La2Pd3InSn4 (space group P-4m2), neutral In-on-Sn antisite (site 1 of 3), 30-atom cell | HSE06 | DOS within ~0.4 eV of EF: 0.316 states/eV per atom
W3Mo3Pt2 (space group P4mm) | optB88-vdW | DOS within ~0.4 eV of EF: 0.831 states/eV per atom